Within r²SCAN with a full core hole, an O atom (neighbours Ga at 1.85 Å (which has 4 O), Ga at 1.94 Å (4 O), Zn at 1.96 Å (4 O)) in InGaZnO4 with an amorphous structure (quenched structure 5, no defects, broadening of 1 eV, energy axis shifted so the ZnO peak matches experiment) (remark: not checked against measurements; a learned potential made the glass) is found to have an absolute height of the 1st of 3 peaks in the oxygen K-edge absorption spectrum of 1.05 Mb, an absolute height of the 2nd of 3 peaks in the oxygen K-edge absorption spectrum of 1.12 Mb and an O K-edge absorption cross section at the 3rd of 3 peaks of 0.44 Mb.